Computed values

1. Ag$_{2}$GaBSe$_{4}$ [No. 82]: PET-OMAD-S (machine-learned potential) elastic constant C44 16.16 GPa, highest zone-centre vibration of the computed cell 535.2 cm⁻¹, Poisson's ratio (Hill average) 0.382, longitudinal speed of sound in a polycrystal 3.895 km/s, transverse speed of sound in a polycrystal 1.703 km/s, elastic Debye temperature 206.2 K
2. ZrPbPtS$_{6}$ (zirconium lead platinum sulfide) [No. 156]: rVV10 elastic constant C44 8.92 GPa, Poisson's ratio (Hill average) 0.282
3. Zr3Si4C7 [R3m]: SevenNet-0 (machine-learned potential) elastic constant C44 31.32 GPa, Poisson's ratio (Hill average) 0.357, longitudinal speed of sound in a polycrystal 7.844 km/s, transverse speed of sound in a polycrystal 3.695 km/s, elastic Debye temperature 527.9 K
4. intermetallic ZnLaAg$_{2}$ [No. 166]: PET-OMAD-S (machine-learned potential) elastic constant C44 18.63 GPa, Poisson's ratio (Hill average) 0.363, longitudinal speed of sound in a polycrystal 3.356 km/s, transverse speed of sound in a polycrystal 1.554 km/s, elastic Debye temperature 185.7 K
5. AuAl$_{3}$P$_{4}$ (gold aluminum phosphide) [No. 156]: GFN1-xTB (tight binding) elastic constant C44 19.24 GPa, Poisson's ratio (Hill average) 0.355, longitudinal speed of sound in a polycrystal 5.191 km/s, transverse speed of sound in a polycrystal 2.463 km/s, elastic Debye temperature 297.3 K
6. ZrAg2Ga [I4/mmm]: PET-OMAD-S (machine-learned potential) elastic constant C44 23.07 GPa, Poisson's ratio (Hill average) 0.397, longitudinal speed of sound in a polycrystal 3.863 km/s, transverse speed of sound in a polycrystal 1.597 km/s, elastic Debye temperature 206.6 K
7. intermetallic PdNiAuSn [No. 119]: SevenNet-0 (machine-learned potential) elastic constant C44 17.63 GPa, Poisson's ratio (Hill average) 0.463, longitudinal speed of sound in a polycrystal 3.481 km/s, transverse speed of sound in a polycrystal 0.915 km/s, elastic Debye temperature 122.6 K
8. BaPbWO6 [P312]: PET-MAD-S 1.6 (machine-learned potential) elastic constant C44 26.57 GPa, Poisson's ratio (Hill average) 0.345, longitudinal speed of sound in a polycrystal 4.139 km/s, transverse speed of sound in a polycrystal 2.014 km/s, elastic Debye temperature 264.7 K
9. Li$_{4}$HF$_{3}$ [No. 221]: PBEsol elastic constant C44 57.70 GPa, Poisson's ratio (Hill average) 0.188, longitudinal speed of sound in a polycrystal 7.562 km/s, transverse speed of sound in a polycrystal 4.686 km/s, elastic Debye temperature 767.3 K
10. CdIn$_{4}$As$_{4}$Se [No. 160]: PET-MAD-S 1.6 (machine-learned potential) elastic constant C44 18.42 GPa, Poisson's ratio (Hill average) 0.322, longitudinal speed of sound in a polycrystal 3.862 km/s, transverse speed of sound in a polycrystal 1.978 km/s, elastic Debye temperature 215.9 K
11. intermetallic LaPd$_{2}$Au$_{4}$ [No. 139]: PET-MAD-S 1.6 (machine-learned potential) elastic constant C44 21.59 GPa, Poisson's ratio (Hill average) 0.396, longitudinal speed of sound in a polycrystal 3.360 km/s, transverse speed of sound in a polycrystal 1.392 km/s, elastic Debye temperature 175.0 K
12. CuPt-ordered InAs$_{0.5}$Sb$_{0.5}$: PET-OMAD-S (machine-learned potential) elastic constant C44 19.54 GPa, Poisson's ratio (Hill average) 0.290, Vickers hardness (empirical estimate) 3.311 GPa, longitudinal speed of sound in a polycrystal 3.626 km/s, transverse speed of sound in a polycrystal 1.972 km/s, elastic Debye temperature 207.6 K
13. NbPdGe (niobium palladium germanide) [No. 194]: SevenNet-0 (machine-learned potential) elastic constant C44 38.31 GPa, Poisson's ratio (Hill average) 0.396, longitudinal speed of sound in a polycrystal 4.967 km/s, transverse speed of sound in a polycrystal 2.059 km/s, elastic Debye temperature 276.1 K
14. Pb$_{6}$CdTe$_{7}$ (lead cadmium telluride) [No. 139]: MACE-MPA-0 (machine-learned potential) elastic constant C44 12.52 GPa, Poisson's ratio (Hill average) 0.281, longitudinal speed of sound in a polycrystal 2.882 km/s, transverse speed of sound in a polycrystal 1.590 km/s, elastic Debye temperature 162.0 K
15. Ga$_{3}$AlN$_{3}$Sb [No. 160]: PET-OMat-S (machine-learned potential) (remark: doubtful: the cell is unstable against strain in DFT) elastic constant C44 12.90 GPa, Poisson's ratio (Hill average) 0.331
16. intermetallic Mg$_{7}$In [No. 187]: PET-MAD-S 1.6 (machine-learned potential) elastic constant C44 20.01 GPa, Poisson's ratio (Hill average) 0.281, longitudinal speed of sound in a polycrystal 5.060 km/s, transverse speed of sound in a polycrystal 2.791 km/s, elastic Debye temperature 327.9 K
17. GaAlO$_{3}$ (gallium aluminum oxide) [No. 148]: PET-OMAD-S (machine-learned potential) elastic constant C44 101.5 GPa, Poisson's ratio (Hill average) 0.276, longitudinal speed of sound in a polycrystal 8.521 km/s, transverse speed of sound in a polycrystal 4.739 km/s, elastic Debye temperature 751.7 K
18. intermetallic ScRuCoIn [No. 216]: PBEsol elastic constant C44 77.19 GPa, Poisson's ratio (Hill average) 0.320, longitudinal speed of sound in a polycrystal 5.343 km/s, transverse speed of sound in a polycrystal 2.750 km/s, elastic Debye temperature 369.2 K
19. ScCuSi (scandium copper silicide) [No. 194]: PET-MAD-S 1.6 (machine-learned potential) elastic constant C44 71.32 GPa, Poisson's ratio (Hill average) 0.239, longitudinal speed of sound in a polycrystal 6.240 km/s, transverse speed of sound in a polycrystal 3.656 km/s, elastic Debye temperature 480.9 K
20. intermetallic CoGaSn [No. 216]: PBEsol elastic constant C44 45.10 GPa, Drude plasma energy (mean over directions) 6.333 eV, resistivity times mean free path, ρλ (mean over directions) 7.875 10⁻¹⁶ Ω m², Poisson's ratio (Hill average) 0.332, longitudinal speed of sound in a polycrystal 4.713 km/s, transverse speed of sound in a polycrystal 2.363 km/s
21. Y$_{2}$GaC (yttrium gallium carbide) [No. 166]: PET-OMat-S (machine-learned potential) elastic constant C44 36.66 GPa, Poisson's ratio (Hill average) 0.242, longitudinal speed of sound in a polycrystal 4.853 km/s, transverse speed of sound in a polycrystal 2.831 km/s, elastic Debye temperature 336.8 K
22. Mg2HgZn3O6 [P3m1]: PBEsol elastic constant C44 26.23 GPa, Poisson's ratio (Hill average) 0.376, longitudinal speed of sound in a polycrystal 5.329 km/s, transverse speed of sound in a polycrystal 2.373 km/s, elastic Debye temperature 343.0 K
23. Al$_{4}$NP$_{2}$Sb [No. 115]: PBEsol elastic constant C44 47.04 GPa, Poisson's ratio (Hill average) 0.297, Vickers hardness (empirical estimate) 6.315 GPa, longitudinal speed of sound in a polycrystal 6.582 km/s, transverse speed of sound in a polycrystal 3.534 km/s, elastic Debye temperature 440.7 K
24. Pb$_{4}$HgTeSe$_{4}$ [No. 87]: GFN1-xTB (tight binding) elastic constant C44 15.59 GPa, Poisson's ratio (Hill average) 0.285, longitudinal speed of sound in a polycrystal 3.829 km/s, transverse speed of sound in a polycrystal 2.099 km/s, elastic Debye temperature 234.8 K
25. Sc3Pt2Sn3 [P-62m]: PET-OMat-S (machine-learned potential) elastic constant C44 52.46 GPa, Poisson's ratio (Hill average) 0.296, longitudinal speed of sound in a polycrystal 4.062 km/s, transverse speed of sound in a polycrystal 2.186 km/s, elastic Debye temperature 264.0 K
26. K2MgCdBi2 [P-4m2]: PET-OMAD-S (machine-learned potential) elastic constant C44 9.45 GPa, Poisson's ratio (Hill average) 0.252, longitudinal speed of sound in a polycrystal 2.602 km/s, transverse speed of sound in a polycrystal 1.499 km/s, elastic Debye temperature 154.9 K
27. intermetallic TiIn$_{3}$ [No. 139]: PET-MAD-S 1.6 (machine-learned potential) elastic constant C44 39.58 GPa, Poisson's ratio (Hill average) 0.261, longitudinal speed of sound in a polycrystal 4.008 km/s, transverse speed of sound in a polycrystal 2.279 km/s, elastic Debye temperature 273.4 K
28. LaRu$_{2}$AsP [No. 107]: SevenNet-0 (machine-learned potential) elastic constant C44 5.03 GPa, Poisson's ratio (Hill average) 0.422, longitudinal speed of sound in a polycrystal 4.041 km/s, transverse speed of sound in a polycrystal 1.487 km/s, elastic Debye temperature 189.3 K
29. intermetallic Sc$_{4}$AuGa$_{3}$ [No. 123]: PET-MAD-S 1.6 (machine-learned potential) elastic constant C44 46.17 GPa, Poisson's ratio (Hill average) 0.341, longitudinal speed of sound in a polycrystal 4.293 km/s, transverse speed of sound in a polycrystal 2.111 km/s, elastic Debye temperature 264.4 K
30. HfZrTiSe$_{6}$ (hafnium zirconium titanium selenide) [No. 149]: rVV10 elastic constant C44 11.50 GPa, Poisson's ratio (Hill average) 0.243
31. intermetallic NiCuZnAl [No. 216]: HSE06 elastic constant C44 103.3 GPa, Poisson's ratio (Hill average) 0.327
32. FrRbNa$_{2}$OBr$_{2}$ [No. 107]: LDA elastic constant C44 0.58 GPa, highest zone-centre vibration of the computed cell 310.6 cm⁻¹, Poisson's ratio (Hill average) 0.356